zincblende gallium(III) antimonide, substitutional molybdenum impurity at the gallium site / HSE06 / distance from the Mo atom to its nearest neighbour, Sb (charge +1) 2.66 Å / displacement of the Mo atom from the lattice site (charge +1) 0.16 Å / distance from the Mo atom to its nearest neighbour, Sb (charge 0) 2.66 Å / displacement of the Mo atom from the lattice site (charge 0) 0.06 Å